- antiparallel bilayer of Bi2SeTe2 in AbCaB BaCbA stacking, stacking sequence read from the bottom up, capital letters denote anions: rev-vdW-DF2 (remark: not checked against measurements; sensitive to the choice of valence shells) energy relative to AbCaB CbAcB stacking 132.90 meV per unit cell, perpendicular distance between facing atomic planes of neighbouring layers 3.908 Å